First-principles data

[WC] tetragonal Rb in #139 (remark: doubtful: it relaxed to a cell whose proportions differ from the given one's by over 8%): electronic density of states near the Fermi level (within about 0.2 eV) = 0.771 states/eV per atom, Fermi-surface average of v_F = 7.936 10⁵ m/s